Calculated properties

LAK on r2SCAN geometries run on amorphous ternary oxide containing indium and zinc in a mole ratio of 1 to 3, Zn atom (bonded to 4 O; 2.77 Å from the defect) at interstitial H (charge -1; as H on metal; nearest metals Zn at 1.6 Å, Zn at 1.7 Å, Zn at 2.8 Å, Zn at 3.1 Å and Zn at 3.2 Å) (remark: such values missed their lab check; a learned potential made the glass; usually not the lowest form at this charge; includes a lasting rearrangement of the glass) finished: quadrupole coupling C_Q of ⁶⁷Zn = 31.2 MHz
binary-encounter-Bethe (BEB) theory on G0W0 levels//ωB97X-D3(BJ) run on gaseous AlF3(OMe2), name: (dimethyl ether)trifluoroaluminium (remark: not checked against measurements) finished: total electron-impact ionization cross section at 200 eV = 11.1 Å², total electron-impact ionization cross section at 500 eV = 7.01 Å², total electron-impact ionization cross section at 1000 eV = 4.38 Å²
DD-PBE0 on HSE06 geometries run on monoclinic ZrO2 [P21/c], C on O's site next to Ca on Zr's site, charge -1, spin 1/2, on the O site with 3 Zr at a mean 2.09 Å, about C1 symmetry, nucleus: Zr with 6 O at 2.05 to 2.31 Å and 1 C at 2.25 Å, 2.25 Å from the atom with the most spin (remark: the isotropic part is numerically unsure by about 3 MHz; the isotropic part lacks core polarization) finished: isotropic ⁹¹Zr hyperfine coupling a = 10.8 MHz
r2SCAN on PBEsol geometries run on Rh [Fm-3m], randomly placed Mo atoms on Rh sites, 5.8 per 100 lattice sites finished: density of states at the Fermi level = 1.1 states/(eV atom)
HSE06 run on hexagonal GeO2, nitrogen-hydrogen pair (N_O–H_i), charge +1, spin 1/2, about C1 symmetry, nucleus: O with 2 Ge at 1.74 to 1.75 Å, 3.27 Å from the atom with the most spin finished: principal ¹⁷O hyperfine value (smallest in size) = -1.83 MHz, principal ¹⁷O hyperfine value (middle in size) = -1.88 MHz, principal ¹⁷O hyperfine value (largest in size) = -6.34 MHz, core-polarization part of the isotropic ¹⁷O hyperfine coupling = 0.99 MHz
LC-ωPBE-D3(BJ)/SMD//B3LYP-D4 run on aqueous-phase reaction of Al(OH)2(OAlCl2(H2O))(H2O) with H2O to give AlCl2(OH)(H2O) and Al(OH)3(H2O), in pure water, 1 M undissociated molecules, continuum solvation only (remark: checked against only a few measurements) finished: Gibbs energy of reaction at 25 °C = 42.1 kJ/mol
HSE06 run on monoclinic HfO2 [P21/c, no. 14], cadmium-on-hafnium substitution, charge -1, spin 1/2, about C1 symmetry, nucleus: Hf with 7 O at 1.98 to 2.31 Å, 4.69 Å from the atom with the most spin (remark: this charge is never the stable one; the isotropic part lacks core polarization) finished: isotropic ¹⁷⁷Hf hyperfine coupling a = 8.30 MHz, axial ¹⁷⁷Hf hyperfine coupling b (A∥ = a + 2b) = 1.18 MHz
optB88-vdW//rev-vdW-DF2 run on the reaction NiCl2* → NiCl* + Cl* on Ni/Si-terminated NiSi(111) precovered with 5.2 CH3 per nm², 1.16 nm² cell (remark: the same calculation in rev-vdW-DF2 missed its lab check on clean surfaces' barriers; the layer rearranges into a higher form than its reference, and a lower one may exist; it may split as it lands; the barrier may be too high, as the path starts above the reactants' lowest state) finished: activation barrier from the adsorbed reactant = 0.54 eV
HSE06 on r2SCAN geometries run on amorphous indium gallium zinc oxide with an atomic ratio of In:Ga:Zn = 1:1:2, O atom (neighbours Ga at 1.85 Å (which has 4 O), Zn at 1.90 Å (4 O), Ga at 1.94 Å (3 O); 3.09 Å from the defect) at an O vacancy holding one H (charge -1; as H on metal; the missing O was bonded to 1 Ga and 2 Zn; nearest metals Zn at 1.6 Å, Ga at 1.7 Å, Zn at 2.1 Å, Zn at 3.2 Å and Ga at 3.3 Å) (remark: such values missed their lab check; a learned potential made the glass; it may ionize in a larger cell; metals trap two of the electrons, and in HSE06 such forms are almost never as stable as charge +1) finished: quadrupole coupling C_Q of ¹⁷O = 5.42 MHz, field-gradient asymmetry η = 0.52
RPBE on rescaled r2SCAN geometries run on molybdenum phosphide (MoP) [P-6m2, no. 187], freestanding 1.66-nm-diameter nanowire oriented along the [10-10] direction, wire stoichiometry Mo42P42, 84 atoms in the 1D unit cell, temperature 300 K, axial current flow (remark: not checked against measurements; functionals differ widely on its moments) finished: ballistic conductance = 4.91 G₀, ballistic conductance per cross-sectional area = 0.174 ×10¹⁵ S/m², ratio to the bulk's ballistic conductance per area = 0.291, ratio to the bulk's conductivity (at the same constant relaxation time) = 0.0457, share of the ballistic conductance in the majority spin channel = 51 %
r2SCAN + Kubo-Greenwood on PBEsol geometries run on intermetallic Zr4Al3 [P6/mmm, no. 191], randomly distributed Al vacancies, mean over directions with stationary atoms, defect-to-lattice-site ratio 6.2:100, or 14% of the aluminum positions finished: residual resistivity = 58.8 μΩ cm, residual resistivity per defect concentration = 9.5 μΩ cm per % of sites
CCSD(T)//ωB97X-D3(BJ) run on the gas-phase dissociative electron attachment e⁻ + Co(EtCp)H → CoH + EtCp⁻ (remark: not checked against measurements; spin-contaminated) finished: thermochemical threshold energy at 0 K = 1.92 eV
PBEsol run on rutile TiO2 with 1 In for Ti and 1 interstitial H in 16 formula units, lowest arrangement found, stress-free, space group P1 (remark: not checked against measurements; the rutile cell can't hold a distortion that may lower it) finished: computed band gap = 1.98 eV
DD-PBE0 on HSE06 geometries run on antiferrodistortive O3SrTi, cobalt-on-titanium substitution, charge -1, spin 2, about C1 symmetry, nucleus: Co with 6 O at 1.85 to 2.03 Å, part of the defect and with the most spin (remark: not checked against measurements; the ground state is unsure; some of the distortion may be the host's own) finished: quadrupole coupling eQVzz/h of ⁵⁹Co = 167 MHz
r2SCAN on HSE06 geometries run on wurtzite OZn [P63mc, no. 186], nitrogen-lithium pair (N_O–Li_i), charge +1, spin 1/2, about Cs symmetry, nucleus: O with 4 Zn at 1.93 to 2.00 Å, 3.14 Å from the atom with the most spin (remark: in a test radical the isotropic part was over 25% off the all-electron value) finished: isotropic ¹⁷O hyperfine coupling a = -13.8 MHz, axial ¹⁷O hyperfine coupling b (A∥ = a + 2b) = -8.50 MHz
HSE06 on r2SCAN geometries run on amorphous ternary oxide containing indium and gallium in a mole ratio of 1 to 1, Ga atom (with a share of the trapped electrons; neighbours O at 1.90, 1.90 and 1.97 Å; nearest metal In at 2.71 Å; 1.44 Å from the defect) at an O vacancy with one H 2.1 Å away (charge -1; as H on metal; the missing O was bonded to 1 In and 2 Ga; the metals nearest to the vacant site are Ga at 1.4 Å, In at 1.7 Å, Ga at 2.5 Å, Ga at 3.4 Å and Ga at 3.4 Å) (remark: such values missed their lab check; a learned potential made the glass; the structure isn't a minimum in HSE06; metals trap two of the electrons, and in HSE06 such forms are almost never as stable as charge +1) finished: quadrupole coupling C_Q of ⁷¹Ga = -20.5 MHz, field-gradient asymmetry η = 0.60
r2SCAN run on Ga3AlP4 [P-43m], Ce on Ga's site, an ordered alloy finished: distance from the Ce atom to its nearest neighbour, P (charge +1) = 2.63 Å, displacement of the Ce atom from the lattice site (charge +1) = 0.80 Å, distance from the Ce atom to its nearest neighbour, P (charge 0) = 2.70 Å, displacement of the Ce atom from the lattice site (charge 0) = 0.19 Å
r2SCAN with half a core hole run on amorphous In-Ga-Zn oxide (In:Ga:Zn = 2:1:3), O atom (neighbours Zn at 1.91 Å (which has 4 O), Zn at 1.93 Å (4 O), Zn at 1.96 Å (4 O); 3.11 Å from the defect) at an O vacancy (charge +2; the missing O was bonded to 2 In and 2 Zn; nearest metals Zn at 1.8 Å, In at 2.6 Å, Zn at 2.6 Å, In at 2.7 Å and In at 3.4 Å), 1 eV broadening, energy scale calibrated to ZnO's measured peak (remark: such values missed their lab check; a learned potential made the glass; includes a lasting rearrangement of the glass) finished: onset of the O K-edge absorption (where the cross-section reaches 0.25 Mb) = 531.26 eV, centroid of the O K-edge absorption (over 528 to 548 eV) = 538.70 eV, peak energy of the O K-edge absorption (1st of 3 peaks) = 533.1 eV, peak energy of the O K-edge absorption (2nd of 3 peaks) = 536.1 eV, peak energy of the O K-edge absorption (3rd of 3 peaks) = 543.8 eV
optB86b-vdW on r2SCAN geometries run on Ta [Im-3m, no. 229], solute Cr atoms (remark: the same calculation in r2SCAN missed its lab check) finished: equilibrium activation energy of diffusion as an interstitial, from its most stable site = 3.53 eV
LC-ωPBE-D3(BJ)/SMD//B3LYP-D4 run on H3O⁺-assisted hydrolysis of TaO(OH)2–OTaO(OH)2 (a cluster mimicking Ta2O5) at the Ta–O bond in water, hydrolysis in 1 M etchant with 2 extra explicit solvent waters (remark: this method missed its lab check; no saddle was found, so a constrained structure stands in for it; includes the metal's uptake of water; the metal may hold too few waters; forms with a further bridge, which can be much lower, were left out) finished: Gibbs energy of the transition state relative to the separated reactants (Ta-O breaks, 25 °C) = -30.2 kJ/mol
rev-vdW-DF2 run on solid Ga2(C4H7O3)2(Me)4 (C4H7O3 has SMILES COC(=O)C(C)[O-]), P21 molecular crystal, primitive cell of 2 formula units finished: density = 1.534 g/cm³, lattice constant along the unique axis = 15.891 Å, lowest optical phonon wavenumber at Γ = 15 cm-1
r2SCAN run on intermetallic Ni3Sn4 [C2/m, no. 12], Ni3Sn4-type, b < c < a setting, monoclinic angle β = 105°, [100] uniaxial tension under relaxed lateral and shear stresses finished: volume change (at 1% tensile strain) = 0.5 %, volume change (at 2.5% tensile strain) = 1.2 %, volume change (at 5% tensile strain) = 2.5 %, volume change (at 7.5% tensile strain) = 3.9 %, volume change (at 10% tensile strain) = 5.3 %, volume change (at 12.5% tensile strain) = 6.5 %
PBEsol run on otherwise H-terminated Si(110), band of the bend of SiH bonded to three Si (the higher in wavenumber of 2 such; one mode per cell) at the reacting site after the step Si2H6(g) → SiH3* + SiH3* (at two bonded surface atoms (bare Si and bare Ge)), supercell cross-section 1.3 nm² (remark: not checked against measurements; the product may have lower forms) finished: infrared intensity (per cell, field normal to the surface) = 0.0 km/mol
LAK on r2SCAN geometries run on amorphous In-Ga-Zn oxide (In:Ga:Zn = 5:1:6), Zn atom (bonded to 4 O; to 5 O without the defect; 3.76 Å from the defect) at an O vacancy holding one H (charge -1; as H on metal; the missing O was bonded to 4 Zn; nearest metals Zn at 1.8 Å, Zn at 1.9 Å, Zn at 2.1 Å, Zn at 2.1 Å and Ga at 3.5 Å) (remark: such values missed their lab check; a learned potential made the glass; it may ionize in a larger cell; metals trap two of the electrons, and in HSE06 such forms are almost never as stable as charge +1) finished: quadrupole coupling C_Q of ⁶⁷Zn = -18.5 MHz